DFT results

| compound | space group | case | functional | remark | Fermi contact hyperfine parameter a of ¹¹⁵In [MHz] | b(¹¹⁵In) (A∥ = a + 2b) [MHz] |
|---|---|---|---|---|---|---|
| monoclinic indium gallium zinc oxide (InGaZnO4) | P2/m, no. 10 | complex formed by an interstitial fluorine atom and tin replacing gallium, Ga and Zn ordered in rows, charge +1, spin 1/2, about Cs symmetry, nucleus: In with 6 O at 2.16 to 2.26 Å, 5.15 Å from the atom with the most spin | PBEsol on HSE06 geometries | the isotropic part lacks core polarization | -10.2 | 0.15 |
| c-In2O3 | - | interstitial oxygen, charge +1, spin 1/2, about C1 symmetry, nucleus: In with 6 O at 2.08 to 2.21 Å, 3.15 Å from the atom with the most spin | HSE | the isotropic part lacks core polarization | -26.1 | -0.36 |
| indium phosphide (InP) | - | missing phosphorus atom, charge +2, spin 1/2, about C3v symmetry, nucleus: In with 3 P at 2.51 Å, with the most spin, mean of 3 alike | HSE | this charge is never the stable one; the isotropic part lacks core polarization | 121 | 41.0 |